crystal & symmetry & case & theory & mean shift of ³³S [ppm] & largest span of ³³S's shielding [ppm] \\
\hline
ZnBeS₂ & F-43m & element: S & GIPAW in r2SCAN-L, on the structure from r2SCAN & -236 & 53 \\